First-principles data

Calculations on a-In₁₇S₇₄Sb₉ with r2SCAN yield a static dielectric constant of 11.712. With r2SCAN, we obtain for a-Ti₀.₅₁Bi₀.₃₉Si₀.₁O₁.₈₀₅ (remark: a learned potential made the glass) a static dielectric constant of 30.091. Calculations on amorphous Hf32Ta27Bi24Zr17 oxide with r2SCAN (remark: a learned potential made the glass) yield a static dielectric constant of 21.055. With r2SCAN, we obtain for amorphous In6Te76Se18 a static dielectric constant of 31.520. With r2SCAN, we obtain for a-Se₂₄Si₃₇Te₃₉ (remark: a learned potential made the glass) a static dielectric constant of 8.422. Calculations on a-In₁₀Sb₈Te₈₂ with r2SCAN yield a static dielectric constant of 33.786. Calculations on amorphous 38.9Bi2O3·37.5ZrO2·23.6ZnO with r2SCAN (remark: a learned potential made the glass) yield a static dielectric constant of 25.849. With r2SCAN, we obtain for a-As₁₀Ga₁₂Ge₆Se₇₂ a static dielectric constant of 11.131. Calculations on amorphous Bi16Nb15Te69 oxide with r2SCAN (remark: a learned potential made the glass) yield a static dielectric constant of 26.606. Calculations on a-Bi₀.₂₅Ga₀.₁₅Te₀.₆O₁.₈ with r2SCAN (remark: a learned potential made the glass) yield a static dielectric constant of 20.279. Calculations on a-As₃₈Te₆₂ with r2SCAN yield a static dielectric constant of 23.812. With r2SCAN, we obtain for a-Ge₇Se₃₈Te₅₅ a static dielectric constant of 24.061. Calculations on a-Ge₈In₅Se₁₈Te₆₉ with r2SCAN yield a static dielectric constant of 25.957. Calculations on a-As₁₉Se₂₂Te₅₉ with r2SCAN yield a static dielectric constant of 21.625. With r2SCAN, we obtain for a-Sb₁₈Se₈₂ a static dielectric constant of 12.089. With r2SCAN, we obtain for a-Bi₀.₅₃Ba₀.₃₁Hf₀.₁₆O₁.₄₂₅ (remark: a learned potential made the glass) a static dielectric constant of 18.178. Calculations on a-Ge₇Se₇₃Te₂₀ with r2SCAN yield a static dielectric constant of 11.486. With r2SCAN, we obtain for amorphous Sb35Se65 a static dielectric constant of 20.520. With r2SCAN, we obtain for amorphous Sb10Te82Se8 a static dielectric constant of 40.833. Calculations on a-Sb₂₀Se₆₇Te₁₃ with r2SCAN yield a static dielectric constant of 19.059. With r2SCAN, we obtain for amorphous Ga10Te55S35 a static dielectric constant of 18.685. Calculations on a-Ga₁₄Se₆₄Te₂₂ with r2SCAN yield a static dielectric constant of 14.495. With r2SCAN, we obtain for a-As₁₄Se₅₉Te₂₇ a static dielectric constant of 15.497. Calculations on a-Si₀.₆₁Bi₀.₂₆Ga₀.₁₃O₁.₈₀₅ with r2SCAN (remark: a learned potential made the glass) yield a static dielectric constant of 9.053.